Computed values

La<sub>2</sub>CoCrO<sub>6</sub> (No. 148)
functional: DFT (r2SCAN)
calculated direct gap E<sub>g</sub>^dir: 1.16 eV

foordite SnNb<sub>2</sub>O<sub>6</sub>
functional: DFT (r2SCAN)
net magnetization: 0.00 μ_B/atom